Crystal & Space group & System & Theory & Result \\
\hline
HfIrAs & P-62m & - & DFT-r2SCAN & density 15.00 g/cm³; energy above competing phases 196 meV/atom; cohesive energy 6.26 eV/atom; states at Fermi level 0.54 per eV per atom \\
ThTiN2 (thorium titanium nitride) & #63 & - & DFT-r2SCAN & formation energy -1.6 eV per atom \\
NaWS4 & P1 & - & r²SCAN+rVV10 & density 4.37 g/cm³; cohesive energy 4.41 eV/atom \\
Ba3Sc4O9 (barium scandium oxide) & #148 & (10-17) face & r²SCAN+rVV10 & surface energy 1.3 J/m² \\
B4AsP3 & #156 & - & DFT-HSE06 & computed band gap 1.6 eV \\
LaMg2Ni9 intermetallic & #166 & (10-14) face & DFT-r2SCAN & work function 3.9 eV \\
InGaTeO6 & #163 & (2-1-14) face & DFT-r2SCAN & surface energy 1.3 J/m² \\
NiSnP2S6 & #146 & - & r²SCAN+rVV10 & computed band gap 0.5 eV \\